We ran r2SCANh on Sn incorporated on the Sb sublattice in Sr4PSbI2 in No. 10 (1 in 4) and found that its calculated widest gap near the Fermi level is 1.057 eV, its calculated gap between filled and empty levels is 1.057 eV, its net spin moment of the cell is 1 μB and its largest spin moment on one atom is 0.290 μB.
We ran vdW-DF-C09 on CaMn2I6 in P-31m and found that its calculated widest gap near the Fermi level is 1.429 eV and its calculated gap between filled and empty levels is 1.429 eV.